hydroxylated ZrO2(-111) (monoclinic) bearing 2.3 terminal OH/nm², 2.3 bridging OH/nm² and 2.3 H2O/nm², etch step *Zr + *OH + HF(g) + NH3(g) → *Zr-F + H2O(g) + NH3(g) (HF turning OH into H2O, with NH3 as the proton's relay), 1.33 nm² cell by RPBE//r2SCAN+rVV10 (remark: not checked against measurements; the product is barely a minimum) => reaction energy ΔEr (free reactants to adsorbed products, desorption excluded) -1.13 eV
a-In–Ga–Zn–O with cation ratio In:Ga:Zn = 3:2:1, In atom (bonded to 5 O at 2.10 to 2.17 Å), defect-free, quenched sample 4 by HSE06 on r2SCAN geometries (remark: such values missed their lab check, which had only other elements; a learned potential made the glass) => ¹¹⁵In NMR quadrupolar coupling parameter C_Q 264 MHz
α-quartz SiO2(0001) with 9.7 geminal silanols per nm², after adding 2.8 HF per nm², one impact of a neutral 25 eV Ar atom, incident along the normal, on a line that passes 1.49 Å from H 2.4 Å above the top and 1.65 Å from O 1.6 Å above the top, slab at 0 K, depths below the host's highest atom, negative above it by r2SCAN molecular dynamics (remark: the total energy wasn't well conserved; one trajectory, not a mean) => projectile kinetic energy at 38.4 fs 10.06 eV, projectile kinetic energy at 39.9 fs 8.33 eV, projectile kinetic energy at 81.2 fs 0.50 eV, projectile kinetic energy at 158.7 fs 0.57 eV, projectile kinetic energy at 250.9 fs 1.01 eV, projectile kinetic energy at 304.8 fs 1.05 eV
hydroxylated rutile SnO2(110), with 4.7 terminal OH and 4.7 bridging OH per nm², ordered monolayer of the aminosilane C16H37NSi (O-H* + R-SiMe2(NMe2) → O-SiMe2R* + HNMe2, R = dodecyl), 3.11 molecules per nm², 2 per cell by rev-vdW-DF2 (remark: this kind of calculation missed its lab check; sensitive to the slab's thickness) => coating thickness t (highest atom of the surface before coating to highest atom of the monolayer, H ignored) 11.3 Å
amorphous gallium-zinc oxide (1:1 Ga:Zn), O atom (bonded to 2 Ga and 1 Zn; 3.55 Å from the defect) at interstitial H (charge -1; as a hydroxyl; nearest metals Ga at 2.4 Å, Ga at 2.6 Å, Zn at 2.7 Å, Ga at 2.8 Å and Ga at 2.8 Å) by r2SCAN (remark: not checked against measurements; a learned potential made the glass; metals trap two of the electrons; without the cell's charged background, about 0.2 eV higher per unit of positive charge; with the core hole its sign may differ) => initial-state oxygen 1s core-electron binding energy minus its mean value in the film without defects 0.56 eV, change in the atom's initial-state O 1s binding energy on introducing the defect 0.18 eV
hexagonal Be1 O1 [#186], wurtzite structure, in tension along [0001], other stresses relaxed by RPBE => true stress at 1% tensile strain 4.10 GPa, true stress at 2.5% tensile strain 9.92 GPa, true stress at 5% tensile strain 18.4 GPa, true stress at 7.5% tensile strain 24.5 GPa, true stress at 8.8% tensile strain 25.5 GPa, true stress at 9.4% tensile strain 25.8 GPa
the reaction Sc(MeCp)3* → Sc(MeCp)2* + (MeCp)* on Al/Sc-terminated Al3Sc(111) precovered with 3.4 C2H5 per nm², 2.03 nm² cell by harmonic transition-state theory on rev-vdW-DF2 (remark: this method missed its lab check on clean surfaces' barriers; the surface itself rearranges; the layer rearranges into a higher form than its reference, and a lower one may exist; the barrier may be too high, as the path starts above the reactants' lowest state; only an estimate, as no saddle converged; may be too fast, as any rise to the separated fragments isn't counted) => decadic logarithm of the forward rate coefficient in s⁻¹ at 200 °C -1.8, decadic logarithm of the forward rate coefficient in s⁻¹ at 300 °C 0.6, decadic logarithm of the forward rate coefficient in s⁻¹ at 400 °C 2.4
aqueous conversion of [NiBr2(H2O)4] (octahedral, triplet) to [NiBr2(H2O)3] (square pyramidal, triplet), balanced by liquid water by PBE0-D3(BJ)/SMD//B3LYP-D4 with no outer waters (remark: not checked against measurements) => change in standard Gibbs free energy at 25 °C 13.7 kJ/mol
HfZrO4 [Pc], Ta on Hf's site next to Y on Hf's site, polar orthorhombic phase, Hf and Zr in alternate (001) planes, charge +1, spin 1/2, about C1 symmetry, nucleus: Zr with 7 O at 2.04 to 2.26 Å, 3.13 Å from the atom with the most spin by HSE06 (remark: a lower, rearranged state exists; the isotropic part lacks core polarization) => axial hyperfine parameter b of ⁹¹Zr (defined by A∥ = a + 2b) -0.29 MHz
Si on As's site with added H near the interface of Al2O3 on As-terminated In0.5Ga0.5As(001), 3.8 Å into the In0.5Ga0.5As from interface 1, the upper As-terminated (001) face of In0.5Ga0.5As against Al2O3 by HISS (remark: one site in one model; a metastable level in HSE06; the passivant doesn't stay bonded at the defect; its depth differs with its charge; the same calculation in HSE06 missed its lab check) => E(-1/-2) − EV, with EV of In0.5Ga0.5As 0.75 eV
tetragonal Pt2 Si1 [#139], free-standing [100] NW (diameter 0.45 nm), 4 atoms per repeat, as Pt2Si2, 300 K, current along the wire by PBEsol + non-self-consistent spin-orbit coupling on rescaled r2SCAN geometries (remark: not checked against measurements) => G_ball (ΔEF = -0.2 eV) 2.20 G₀, G_ball (ΔEF = -0.1 eV) 1.75 G₀, G_ball (ΔEF = +0.1 eV) 1.83 G₀, G_ball (ΔEF = +0.2 eV) 1.99 G₀
tetragonal SrTiO3 [#140], Ti-site Tc, charge +2, spin 1/2, about C1 symmetry, nucleus: O with 1 Tc at 1.97 Å, 1 Ti at 1.98 Å and 2 Sr at 2.71 to 2.75 Å, 1.97 Å from the atom with the most spin by DD-PBE0 on HSE06 geometries (remark: some of the distortion may be the host's own) => isotropic hyperfine parameter a for ¹⁷O -1.91 MHz, anisotropic ¹⁷O hyperfine coupling constant b (A∥ = a + 2b) -9.05 MHz, ¹⁷O quadrupole coupling constant -2.92 MHz, net spin within the atom's Voronoi cell 0.059 electrons
reaction Ir(EtCp)(cod)* → Ir(cyclo[CCH2CH2CHCHCH2CH2CH])(EtCp)* + H* on Ir(211) precovered with 5.5 H per nm², 1.82 nm² cell, cod: 1,5-cyclooctadiene by optB88-vdW//rev-vdW-DF2 (remark: the same calculation in rev-vdW-DF2 missed its lab check on clean surfaces' barriers; the barrier may be far too high, as the path may not begin at the reactant's lowest pose; the clean surface was searched harder than the layer) => ETS(covered) − ETS(clean), both relative to the gas phase 1.86 eV
a single Co adatom on Ti(0001) under 3% of biaxial compression by transition-state theory on r2SCAN+rVV10 with PBEsol's prefactor (remark: not checked against measurements; probably depends on the cell's size; functionals disagree on its spin; the clean slab's structure differs between functionals) => k_hop per path along the easiest direction (T = 25 °C) 5.9e+10 s⁻¹, k_hop per path along the easiest direction (T = 100 °C) 1.3e+11 s⁻¹
defect complex of an oxygen vacancy and an added hydrogen atom near the a-Al2O3/a-InGaZnO4 heterointerface, 2.0 Å into the amorphous Al2O3 from interface 1 by HSE06 (remark: one site in one model; the defect moves or rebonds away from this site; a lower structure may be missing; the passivant doesn't stay bonded at the defect; includes a wider rearrangement of the stack; its depth differs with its charge; not checked against measurements) => Eb(H) referenced to H interstitial 5.2 Å inside a-Al2O3, bound > 0, EF = EV of a-InGaZnO4 0.39 eV, E_bind (> 0 if bound) relative to interstitial H 5.2 Å into amorphous Al2O3, EF at CBM (a-InGaZnO4) 0.39 eV
the third transition state in the aqueous cleavage of the Si-O bond of Si(OH)3-OSi(OH)3 (a cluster model of SiO2) by H3PO4, 2 further explicit waters, etchant at 1 mol/L, associative path; at this point: Si-O breaks by ωB97M-V/SMD//B3LYP-D4 => Si–O(leaving group) Wiberg bond index 0.19, charge of the central Si in Knizia's intrinsic atomic orbital scheme 1.92 e, IAO partial charge of the leaving oxygen atom -0.88 e
bare GaN(10-10), reaction H2 → H* + H* (dissociative adsorption), 0.99 nm² cell by r2SCAN+rVV10 => formed H-N bond length in the final state (FS) 1.02 Å, formed H-Ga bond length in the final state (FS) 1.57 Å
bare Ag(111) substrate, ordered monolayer of the sulfonic acid C6H6O3S (R-SO3H → RSO3* + ½ H2, R = phenyl), 3.47 molecules per nm², 1 per cell by BEEF-vdW on rev-vdW-DF2 geometries (remark: not checked against measurements) => energy change per molecule on reaction of the gas with the uncoated surface (negative if energy is released) -0.81 eV, Φ_bare 4.63 eV
diamond-cubic Ge [#227], substitutional Hg, at the measured lattice, charge 0, spin 1, about C3v symmetry, nucleus: Ge with 3 Ge at 2.42 to 2.44 Å and 1 Hg at 2.57 Å, 2.57 Å from the atom with the most spin, mean of 3 alike by PBEsol on HSE06 geometries (remark: the ground state is unsure; probably depends on the cell's size; sensitive to the k-mesh) => net spin within the atom's Voronoi cell 0.122 electrons
baddeleyite-type HfO2, Hf-site W adjacent to an O-site vacancy, on the O site with 3 Hf neighbours at a mean 2.08 Å, net spin 2 μB at charge 0 and 3 μB at charge -1, in a metastable form at charge 0 by HISS => mass-weighted atomic displacement between the relaxed 0 and -1 charge states 2.20 amu^½ Å, max. atomic displacement, 0/-1 0.16 Å
NaCl [Fm-3m], in tension along [111], other stresses relaxed by r2SCAN (remark: past the first instability in r2SCAN) => shortest interatomic distance d(Na–Cl) at the highest stress for pairs that were neighbours before straining 3.37 Å, longest Na-Cl distance at maximum stress among pairs that are neighbours in the undeformed lattice 3.37 Å
aqueous Si–Si bond cleavage in Si(SiH3)3-SiH3 (a cluster model of silicon) by H2O with the assistance of H3PO4, 3 further explicit waters, etchant at 1 mol/L, associative path by PBE0-D3(BJ)/SMD//B3LYP-D4 (remark: this method missed its lab check) => Gibbs free energy of activation ΔG‡ at 25 °C for the greatest climb from the reactants or any previously reached minimum 164.9 kJ/mol, log10 of the Eyring rate constant per bond (s⁻¹) at 25 °C and 1 M etchant -16.1
interstitial-type F defect near the boundary of non-crystalline HfO2 on non-crystalline InGaZn4O7, 1.9 Å into the amorphous HfO2 from interface 1, bonded to 3 Hf at charge +1, bonded to 4 Hf at charge -1 by HSE06 (remark: one site in one model) => net spin polarization N↑ − N↓ in charge state -1 0.00 μB, minimum bond length at the F atom (F–Hf bond), charge state -1 2.164 Å, partial charge of the fluorine atom from intrinsic atomic orbitals, charge state -1 -0.50 e
adsorbate-free Mo(110), band of the rock of CH3 bonded to C (mixed with the symmetric N-C stretch of CH bonded to two C and N; the 5th highest in wavenumber of 8 such; one mode per cell) at the reacting site after the step SiH3(NiPr2) → SiH3* + NiPr2*, 1.1 nm² cell by rev-vdW-DF2 (remark: such values missed their lab check in r2SCAN+rVV10; the product may have lower forms) => harmonic vibrational frequency 637 cm^-1
bare Cu2O(111), intact adsorbed hexafluoroacetylacetone (enol), coverage 0.81 per nm² by r2SCAN on r2SCAN+rVV10 geometries (remark: another termination may be more stable; the surface is metastable, as it has a lower form; includes a rearrangement of the slab; at best metastable, as a reacted form is lower) => change in the vacuum energy level from the adsorbate-free to the adsorbate-covered surface 0.44 eV
otherwise clean InN(10-10), reaction GaCl2* → GaCl* + Cl* (decomposition of an adsorbed fragment; the group's Cl moves to a surface In atom that is three or more bonds from its site, and its Ga atom bonds to a surface N atom that is two bonds from its site) at two bonded surface atoms (In-H and N-GaCl2), 1.61 nm² cell by RPBE//r2SCAN+rVV10 (remark: r2SCAN+rVV10 missed its lab check on barriers; the surface rearranged as it relaxed) => energy barrier measured from the start of the path 0.17 eV, activation energy of the reverse reaction 0.14 eV
gaseous Ti(NEt2)2, name: bis(diethylamido)titanium by G0W0@ωB97X-D3(BJ)//ωB97X-D3(BJ) (remark: not checked against measurements) => negative of the energy of occupied level 1 relative to vacuum, counted from the highest, degenerate levels grouped 5.8 eV, negative of the energy of occupied level 2 relative to vacuum, counted from the highest, degenerate levels grouped 6.5 eV, negative of the energy of occupied level 3 relative to vacuum, counted from the highest, degenerate levels grouped 7.7 eV, negative of the energy of occupied level 4 relative to vacuum, counted from the highest, degenerate levels grouped 8.0 eV, negative of the energy of occupied level 5 relative to vacuum, counted from the highest, degenerate levels grouped 10.3 eV, negative of the energy of occupied level 6 relative to vacuum, counted from the highest, degenerate levels grouped 10.5 eV
lone Pt atom adsorbed on Cu(111) with both in-plane lattice constants expanded by 1.5% by PBEsol (remark: the same calculation in r2SCAN+rVV10 missed its lab check on metal adatoms) => energy change on adsorbing an isolated atom on the surface (negative if bound) -4.947 eV
acid hydrolysis of the Si–C bond in the low-k organosilicate cluster model Si(OH)3-CH3 by aqueous H3O⁺, 1 further explicit water, etchant at 1 mol/L, dissociative path by LC-ωPBE-D3(BJ)/SMD//B3LYP-D4 (remark: this method missed its lab check; in ωB97M-V/SMD it lies below a neighboring minimum, so is no barrier from that side; with so few waters the separated reactants lie too high, so the etchant seems too reactive) => Gibbs free energy of the second transition state (H transfer) relative to the separated reactants at 25 °C 140.8 kJ/mol
(001) surface of SnF4, reaction Sn(THF)* + THF(g) → Sn(THF)2* at a top Sn atom (originally bonded to 6 F), 1.65 nm² cell by RPBE//r2SCAN+rVV10 (remark: not checked against measurements; a state may be metastable) => reaction energy of the ligand's uptake 1.10 eV
an O vacancy with added H near the interface of amorphous Al2O3 on monolayer WSe2, 1.7 Å into the amorphous Al2O3 from interface 1 by r2SCAN+rVV10 (remark: one site in one model; not checked against measurements) => binding energy (positive if bound) relative to interstitial H 4.8 Å into the amorphous Al2O3 (Fermi level at the VBM of monolayer WSe2) 0.80 eV, binding energy (positive if bound) relative to interstitial H 4.8 Å into the amorphous Al2O3 (Fermi level at mid-gap of monolayer WSe2) 0.80 eV, binding energy (positive if bound) relative to interstitial H 4.8 Å into the amorphous Al2O3 (Fermi level at the CBM of monolayer WSe2) 0.56 eV
Ta45N30O25 in amorphous form, melt-quenched, atoms at rest by PBEsol + Kubo-Greenwood (remark: the same calculation in r2SCAN missed its lab check on glasses; the true value may be far higher, owing to localization; a learned potential made the glass) => ρ(T → 0) 502 uOhm cm